First-principles data

compound	space group	system	functional	electron affinity [eV]
orthorhombic MgZn₃O₄ (010)	Amm2	11.9 Å thick layer	DFT (PBEsol)	5.8